alpha-Zr (P63/mmc), -1.5% biaxial strain in the (10-10) plane / PET-OMat-S (machine-learned potential) / strain-induced change in total energy 4.134 meV per atom / mean in-plane stress (negative in compression) -1.884 GPa